Simulation summary

crystal, system, theory, remark, result
single gas-phase pair of neutral Sc and Lu atoms, "lowest potential curve found, separated-atom asymptote set to zero", scalar-relativistic MP2, "not checked against measurements; far from CCSD(T), as second order isn't enough", interaction energy ΔE_int at 1.4 Å 22.07 eV; interaction energy ΔE_int at 1.5 Å 14.42 eV; interaction energy ΔE_int at 1.6 Å 9.127 eV
isolated Ar⁰–Ar⁰ atom pair, "lowest potential curve found, separated-atom asymptote set to zero", scalar-relativistic CCSD(T), the same calculation in r2SCAN missed its lab check on noble gases' repulsion below 80 eV, interaction energy ΔE_int at 0.15 Å 11301.9 eV; interaction energy ΔE_int at 0.2 Å 6497.1 eV; interaction energy ΔE_int at 0.25 Å 4149.0 eV; interaction energy ΔE_int at 0.35 Å 1978.5 eV; interaction energy ΔE_int at 0.4 Å 1406.4 eV; interaction energy ΔE_int at 0.45 Å 1033.6 eV
single gas-phase pair of neutral Ca and Ru atoms, "lowest potential curve found, separated-atom asymptote set to zero", scalar-relativistic PBE0, not checked against measurements, interaction energy ΔE_int at 1.2 Å 40.41 eV; interaction energy ΔE_int at 1.3 Å 24.07 eV; interaction energy ΔE_int at 1.4 Å 13.71 eV; interaction energy ΔE_int at 1.5 Å 7.311 eV; interaction energy ΔE_int at 1.6 Å 3.558 eV; interaction energy ΔE_int at 1.8 Å 0.346 eV
single gas-phase pair of neutral Zn and Zr atoms, "lowest potential curve found, separated-atom asymptote set to zero", scalar-relativistic MP2, not checked against measurements, interaction energy ΔE_int at 0.4 Å 3627.2 eV; interaction energy ΔE_int at 0.45 Å 2581.2 eV; interaction energy ΔE_int at 0.5 Å 1892.6 eV; interaction energy ΔE_int at 0.6 Å 1046.9 eV; interaction energy ΔE_int at 0.7 Å 570.7 eV; interaction energy ΔE_int at 0.8 Å 330.3 eV
single gas-phase pair of neutral Sc and Ti atoms, "lowest potential curve found, separated-atom asymptote set to zero", scalar-relativistic MP2, not checked against measurements, interaction energy ΔE_int at 0.3 Å 3653.8 eV; interaction energy ΔE_int at 0.35 Å 2472.1 eV; interaction energy ΔE_int at 0.4 Å 1722.7 eV; interaction energy ΔE_int at 0.45 Å 1240.6 eV; interaction energy ΔE_int at 0.5 Å 922.5 eV; interaction energy ΔE_int at 0.6 Å 538.7 eV
single gas-phase pair of neutral Nb and Mo atoms, "lowest potential curve found, separated-atom asymptote set to zero", scalar-relativistic CCSD(T), not checked against measurements, interaction energy ΔE_int at 1 Å 179.9 eV; interaction energy ΔE_int at 1.1 Å 106.0 eV; interaction energy ΔE_int at 1.2 Å 61.46 eV; interaction energy ΔE_int at 1.3 Å 34.10 eV; interaction energy ΔE_int at 1.4 Å 17.25 eV; interaction energy ΔE_int at 2 Å -3.832 eV
single gas-phase pair of neutral S and Nb atoms, "lowest potential curve found, separated-atom asymptote set to zero", scalar-relativistic ωB97M-V, not checked against measurements, interaction energy ΔE_int at 1.8 Å -3.029 eV; interaction energy ΔE_int at 2 Å -5.012 eV
single gas-phase pair of neutral Mg and La atoms, "lowest potential curve found, separated-atom asymptote set to zero", scalar-relativistic CCSD(T), not checked against measurements, interaction energy ΔE_int at 1.2 Å 64.77 eV; interaction energy ΔE_int at 1.3 Å 47.06 eV; interaction energy ΔE_int at 1.4 Å 33.82 eV; interaction energy ΔE_int at 1.5 Å 24.21 eV; interaction energy ΔE_int at 1.6 Å 17.24 eV; interaction energy ΔE_int at 1.8 Å 9.000 eV
single gas-phase pair of neutral Be and I atoms, "lowest potential curve found, separated-atom asymptote set to zero", scalar-relativistic LDA, not checked against measurements, interaction energy ΔE_int at 1 Å 49.20 eV; interaction energy ΔE_int at 1.1 Å 33.05 eV; interaction energy ΔE_int at 1.2 Å 21.63 eV; interaction energy ΔE_int at 1.3 Å 13.47 eV; interaction energy ΔE_int at 1.4 Å 7.692 eV; interaction energy ΔE_int at 1.5 Å 3.675 eV
an isolated pair of neutral F and Co atoms, "lowest electronic state found, relative to the separate atoms", scalar-relativistic ωB97M-V, not checked against measurements, interaction energy ΔE_int at 0.4 Å 952.7 eV; interaction energy ΔE_int at 0.45 Å 659.6 eV; interaction energy ΔE_int at 0.5 Å 464.9 eV; interaction energy ΔE_int at 0.6 Å 245.4 eV; interaction energy ΔE_int at 0.7 Å 139.6 eV; interaction energy ΔE_int at 0.8 Å 83.08 eV
single gas-phase pair of neutral Pd and Tl atoms, "lowest potential curve found, separated-atom asymptote set to zero", scalar-relativistic PBE0, not checked against measurements, interaction energy ΔE_int at 0.4 Å 8275.7 eV; interaction energy ΔE_int at 0.45 Å 5774.1 eV; interaction energy ΔE_int at 0.5 Å 4156.6 eV; interaction energy ΔE_int at 0.6 Å 2311.1 eV; interaction energy ΔE_int at 0.7 Å 1334.8 eV; interaction energy ΔE_int at 0.8 Å 788.6 eV
single gas-phase pair of neutral Se and W atoms, "lowest potential curve found, separated-atom asymptote set to zero", scalar-relativistic r²SCAN, not checked against measurements, interaction energy ΔE_int at 0.8 Å 506.7 eV; interaction energy ΔE_int at 0.9 Å 311.1 eV
single gas-phase pair of neutral Zr and Sn atoms, "lowest potential curve found, separated-atom asymptote set to zero", scalar-relativistic ωB97M-V, not checked against measurements, interaction energy ΔE_int at 2.2 Å 0.003 eV; interaction energy ΔE_int at 2.4 Å -1.131 eV
single gas-phase pair of neutral N and Cd atoms, "lowest potential curve found, separated-atom asymptote set to zero", scalar-relativistic r²SCAN, not checked against measurements, interaction energy ΔE_int at 0.45 Å 943.6 eV; interaction energy ΔE_int at 0.5 Å 699.9 eV; interaction energy ΔE_int at 0.6 Å 386.8 eV; interaction energy ΔE_int at 0.7 Å 220.4 eV; interaction energy ΔE_int at 0.8 Å 131.2 eV; interaction energy ΔE_int at 0.9 Å 80.98 eV
an isolated pair of neutral F and Os atoms, "lowest electronic state found, relative to the separate atoms", scalar-relativistic CCSD(T), not checked against measurements, interaction energy ΔE_int at 0.25 Å 6546.2 eV; interaction energy ΔE_int at 0.3 Å 4217.6 eV; interaction energy ΔE_int at 0.6 Å 539.1 eV; interaction energy ΔE_int at 0.7 Å 296.7 eV
an isolated pair of neutral Ar and Cr atoms, "lowest electronic state found, relative to the separate atoms", scalar-relativistic CCSD(T), "not checked against measurements; less sure, as one determinant describes the pair poorly", interaction energy ΔE_int at 1.5 Å 11.50 eV
an isolated pair of neutral Xe and Re atoms, "lowest electronic state found, relative to the separate atoms", scalar-relativistic LDA, not checked against measurements, interaction energy ΔE_int at 0.9 Å 501.8 eV; interaction energy ΔE_int at 1 Å 320.6 eV; interaction energy ΔE_int at 1.1 Å 208.2 eV
an isolated pair of neutral Be and W atoms, "lowest electronic state found, relative to the separate atoms", scalar-relativistic ωB97M-V, not checked against measurements, interaction energy ΔE_int at 0.15 Å 8737.7 eV; interaction energy ΔE_int at 0.2 Å 4815.1 eV; interaction energy ΔE_int at 0.25 Å 2922.4 eV; interaction energy ΔE_int at 0.3 Å 1907.1 eV; interaction energy ΔE_int at 0.35 Å 1300.2 eV; interaction energy ΔE_int at 0.4 Å 909.4 eV
single gas-phase pair of neutral Y and Zr atoms, "lowest potential curve found, separated-atom asymptote set to zero", scalar-relativistic Hartree-Fock, not checked against measurements, interaction energy ΔE_int at 1.3 Å 60.57 eV; interaction energy ΔE_int at 1.4 Å 40.60 eV; interaction energy ΔE_int at 1.5 Å 27.28 eV; interaction energy ΔE_int at 1.6 Å 18.24 eV; interaction energy ΔE_int at 1.8 Å 8.199 eV; interaction energy ΔE_int at 2 Å 3.624 eV
an isolated pair of neutral Al and Cr atoms, "lowest electronic state found, relative to the separate atoms", scalar-relativistic MP2, not checked against measurements, interaction energy ΔE_int at 2.4 Å -0.644 eV
single gas-phase pair of neutral Rb and In atoms, "lowest potential curve found, separated-atom asymptote set to zero", scalar-relativistic MP2, not checked against measurements, interaction energy ΔE_int at 1.5 Å 32.62 eV; interaction energy ΔE_int at 1.6 Å 23.13 eV; interaction energy ΔE_int at 1.8 Å 11.89 eV; interaction energy ΔE_int at 2 Å 6.228 eV; interaction energy ΔE_int at 2.2 Å 3.226 eV; interaction energy ΔE_int at 2.4 Å 1.579 eV
single gas-phase pair of neutral Cl and Fe atoms, "lowest potential curve found, separated-atom asymptote set to zero", scalar-relativistic CCSD(T), not checked against measurements, interaction energy ΔE_int at 1.1 Å 39.25 eV; interaction energy ΔE_int at 1.2 Å 24.47 eV; interaction energy ΔE_int at 1.3 Å 14.70 eV; interaction energy ΔE_int at 1.4 Å 8.118 eV; interaction energy ΔE_int at 1.5 Å 3.679 eV
single gas-phase pair of neutral Ru and Pb atoms, "lowest potential curve found, separated-atom asymptote set to zero", scalar-relativistic Hartree-Fock, not checked against measurements, interaction energy ΔE_int at 0.9 Å 478.7 eV; interaction energy ΔE_int at 1 Å 305.9 eV
single gas-phase pair of neutral Ne and Sr atoms, "lowest potential curve found, separated-atom asymptote set to zero", scalar-relativistic Hartree-Fock, not checked against measurements, interaction energy ΔE_int at 0.2 Å 7328.3 eV; interaction energy ΔE_int at 0.25 Å 4618.1 eV; interaction energy ΔE_int at 0.3 Å 3029.5 eV; interaction energy ΔE_int at 0.35 Å 2064.7 eV; interaction energy ΔE_int at 0.4 Å 1461.3 eV; interaction energy ΔE_int at 0.45 Å 1070.9 eV
single gas-phase pair of neutral N and Na atoms, "lowest potential curve found, separated-atom asymptote set to zero", scalar-relativistic ωB97M-V, not checked against measurements, interaction energy ΔE_int at 0.7 Å 72.53 eV; interaction energy ΔE_int at 0.8 Å 44.73 eV; interaction energy ΔE_int at 0.9 Å 29.04 eV; interaction energy ΔE_int at 1 Å 19.61 eV; interaction energy ΔE_int at 1.1 Å 13.50 eV; interaction energy ΔE_int at 1.2 Å 9.328 eV
an isolated pair of neutral Be and Sc atoms, "lowest electronic state found, relative to the separate atoms", scalar-relativistic LDA, not checked against measurements, interaction energy ΔE_int at 0.07 Å 10719.0 eV; interaction energy ΔE_int at 0.1 Å 6346.5 eV; interaction energy ΔE_int at 0.125 Å 4473.0 eV; interaction energy ΔE_int at 0.15 Å 3319.8 eV; interaction energy ΔE_int at 0.2 Å 2005.0 eV; interaction energy ΔE_int at 0.25 Å 1289.1 eV
single gas-phase pair of neutral Cu and Re atoms, "lowest potential curve found, separated-atom asymptote set to zero", scalar-relativistic ωB97M-V, "not checked against measurements; lacks spin-orbit coupling, which matters here", interaction energy ΔE_int at 1.6 Å 9.436 eV; interaction energy ΔE_int at 1.8 Å 3.221 eV; interaction energy ΔE_int at 2 Å 0.545 eV; interaction energy ΔE_int at 2.2 Å -0.539 eV
single gas-phase pair of neutral Si and Ti atoms, "lowest potential curve found, separated-atom asymptote set to zero", scalar-relativistic MP2, not checked against measurements, interaction energy ΔE_int at 1.8 Å -0.457 eV; interaction energy ΔE_int at 2 Å -2.281 eV
single gas-phase pair of neutral Ca and Zn atoms, "lowest potential curve found, separated-atom asymptote set to zero", scalar-relativistic ωB97M-V, not checked against measurements, interaction energy ΔE_int at 0.5 Å 1117.9 eV; interaction energy ΔE_int at 0.6 Å 589.0 eV; interaction energy ΔE_int at 0.7 Å 336.1 eV; interaction energy ΔE_int at 0.8 Å 206.6 eV; interaction energy ΔE_int at 0.9 Å 133.5 eV; interaction energy ΔE_int at 1 Å 88.27 eV
an isolated pair of neutral Li and Y atoms, "lowest electronic state found, relative to the separate atoms", scalar-relativistic PBE0, not checked against measurements, interaction energy ΔE_int at 1.4 Å 6.753 eV; interaction energy ΔE_int at 1.5 Å 4.688 eV; interaction energy ΔE_int at 1.6 Å 3.307 eV; interaction energy ΔE_int at 1.8 Å 1.656 eV; interaction energy ΔE_int at 2 Å 0.708 eV; interaction energy ΔE_int at 2.2 Å 0.122 eV
single gas-phase pair of neutral Ar and V atoms, "lowest potential curve found, separated-atom asymptote set to zero", scalar-relativistic MP2, not checked against measurements, interaction energy ΔE_int at 0.5 Å 870.0 eV; interaction energy ΔE_int at 0.6 Å 517.7 eV; interaction energy ΔE_int at 0.7 Å 314.8 eV; interaction energy ΔE_int at 0.8 Å 187.9 eV; interaction energy ΔE_int at 0.9 Å 116.2 eV; interaction energy ΔE_int at 1 Å 77.64 eV
single gas-phase pair of neutral Cs and W atoms, "lowest potential curve found, separated-atom asymptote set to zero", scalar-relativistic MP2, "not checked against measurements; lacks spin-orbit coupling, which matters here; less sure, as one determinant describes the pair poorly", interaction energy ΔE_int at 2.6 Å -0.080 eV; interaction energy ΔE_int at 2.8 Å -0.519 eV